With DFT-PBE, we obtain for monoclinic CCa₄I₂Se (space group No. 12) a mean electron effective mass of 0.53 electron masses.

Calculations on orthorhombic CN₄Nb₃Ti₂ (space group No. 71) (-1.2% biaxial strain parallel to (010)) with DFT-PBEsol yield a lattice constant a of 3.012 Å, a lattice constant b of 4.339 Å, a lattice constant c of 15.21 Å, a density of 7.391 g/cm³, a mean distance to the nearest neighbour of 2.132 Å and a shortest distance from N to its first shell of neighbours of 2.110 Å.

Calculations on PbCdS2 (space group Pmn21) with DFT-PBEsol yield a calculated smallest direct gap of 1.440 eV.

With DFT-PBE, we obtain for Mn3IrC (space group P-4m2) a calculated band gap of 0.00 eV.